Within PBEsol, Ti$_2$PtNiAl$_2$ in P$\bar{6}$m2 is found to have a wavenumber of the lowest-lying optical phonon at the Brillouin zone centre (negative if imaginary) of 54.23 cm-1. Ag$_2$PdSn in P$\bar{6}$m2 was studied in PBEsol, where its wavenumber of the lowest-lying optical phonon at the Brillouin zone centre (negative if imaginary) equals 38.45 cm-1. Within PBEsol, TlAsTe$_2$ in R3m is found to have a wavenumber of the lowest-lying optical phonon at the Brillouin zone centre (negative if imaginary) of 46.50 cm-1. Within PBEsol, In$_4$GaTe$_5$ in Immm is found to have a wavenumber of the lowest-lying optical phonon at the Brillouin zone centre (negative if imaginary) of 35.10 cm-1. IrSnSe in P2$_1$/c was studied in PET-MAD-S 1.6 (machine-learned potential), where its wavenumber of the lowest-lying optical phonon at the Brillouin zone centre (negative if imaginary) equals 77.92 cm-1. Within MACE-MPA-0 (machine-learned potential), HfTi$_2$C$_3$ in I4/mmm is found to have a wavenumber of the lowest-lying optical phonon at the Brillouin zone centre (negative if imaginary) of 172.3 cm-1. Within MACE-MPA-0 (machine-learned potential), Au4InSi in P-1 is found to have a wavenumber of the lowest-lying optical phonon at the Brillouin zone centre (negative if imaginary) of 16.91 cm-1. Within r2SCAN, ScCuOS in P4/nmm is found to have a wavenumber of the lowest-lying optical phonon at the Brillouin zone centre (negative if imaginary) of 31.21 cm-1. AuCuSi in F$\bar{4}$3m was studied in SevenNet-0 (machine-learned potential), where its wavenumber of the lowest-lying optical phonon at the Brillouin zone centre (negative if imaginary) equals 106.4 cm-1. ZrTiI$_4$ in Cm was studied in rVV10, where its wavenumber of the lowest-lying optical phonon at the Brillouin zone centre (negative if imaginary) equals 62.24 cm-1. Ta$_3$MoN$_4$ in P2/m was studied in MACE-MPA-0 (machine-learned potential), where its wavenumber of the lowest-lying optical phonon at the Brillouin zone centre (negative if imaginary) equals 49.34 cm-1. Au$_3$Ag$_4$In$_2$ in C2/m was studied in PET-OMat-S (machine-learned potential), where its wavenumber of the lowest-lying optical phonon at the Brillouin zone centre (negative if imaginary) equals 43.38 cm-1. Sn$_3$TeSe$_3$ in P2$_1$/m was studied in PBEsol, where its wavenumber of the lowest-lying optical phonon at the Brillouin zone centre (negative if imaginary) equals 27.80 cm-1. Within PET-OMat-S+D3(BJ) (machine-learned potential), K$_2$HgGeSe$_4$ in I$\bar{4}$2m is found to have a wavenumber of the lowest-lying optical phonon at the Brillouin zone centre (negative if imaginary) of 36.67 cm-1. Within PET-MAD-S 1.6 (machine-learned potential), Au$_3$CuIn$_2$Sn$_6$ in P$\bar{3}$m1 is found to have a wavenumber of the lowest-lying optical phonon at the Brillouin zone centre (negative if imaginary) of 16.36 cm-1. Within PET-OMAD-S (machine-learned potential), Pd₂AuTe₆ in P3̄1m is found to have a wavenumber of the lowest-lying optical phonon at the Brillouin zone centre (negative if imaginary) of 44.42 cm-1. Within PBEsol, Nb4B2SnGe in P-6m2 is found to have a wavenumber of the lowest-lying optical phonon at the Brillouin zone centre (negative if imaginary) of 90.15 cm-1. Within PBEsol, Fe$_5$Si in P$\bar{3}$m1 is found to have a wavenumber of the lowest-lying optical phonon at the Brillouin zone centre (negative if imaginary) of 201.1 cm-1. CaPt$_2$Ga$_2$ in P4/nmm was studied in PET-MAD-S 1.6 (machine-learned potential), where its wavenumber of the lowest-lying optical phonon at the Brillouin zone centre (negative if imaginary) equals 43.31 cm-1. Within PBEsol, LaNiGe in P63/mmc is found to have a wavenumber of the lowest-lying optical phonon at the Brillouin zone centre (negative if imaginary) of 75.62 cm-1. NbPt4Pd2 in C2/m was studied in PBEsol, where its wavenumber of the lowest-lying optical phonon at the Brillouin zone centre (negative if imaginary) equals 97.88 cm-1. Co$_2$Ni in I4/mmm was studied in PET-OMat-S (machine-learned potential), where its wavenumber of the lowest-lying optical phonon at the Brillouin zone centre (negative if imaginary) equals 176.8 cm-1. SrMnTeO$_6$ in P312 was studied in PBEsol, where its wavenumber of the lowest-lying optical phonon at the Brillouin zone centre (negative if imaginary) equals 124.4 cm-1. ZrInSn$_2$ in P4/mmm was studied in MACE-MPA-0 (machine-learned potential), where its wavenumber of the lowest-lying optical phonon at the Brillouin zone centre (negative if imaginary) equals 77.58 cm-1.